{"compound": "Rh(111) with its terrace covered by 1.0 Br per nm²", "system": "etch step *RhBr2 + *Br → RhBr3(g) (the Rh is an adatom, and takes Br from the terrace), surface unit cell of 0.99 nm²", "method": "r2SCAN+rVV10", "remark": "not checked against measurements; r2SCAN+rVV10's magnetism here may be an artefact; the open-shell product is less sure", "reaction energy (to the separated products) [eV]": 6.12, "desorption energy of the gaseous product (from its lowest adsorbed form found) [eV]": 5.83}